1. hexagonal AlPtHf (space group P-62m, No. 189): r2SCAN ε1 at 633 nm 4.2, dielectric loss factor ε″ at 633 nm wavelength 22
2. tetragonal SnAg5Mg2 (space group I4/mmm, No. 139): r2SCAN ε1 at 633 nm -23, dielectric loss factor ε″ at 633 nm wavelength 12